DFT results

According to DFT-r2SCAN, Sr6Bi3O [Fmm2] has a density of 5.66 g/cm³, an energy above competing phases of 8 meV/atom and a cohesive energy of 3.52 eV/atom. At the DFT-r2SCAN level, Tc₂MoSi [P4₂/n] shows a net moment of 0.00 μB per atom.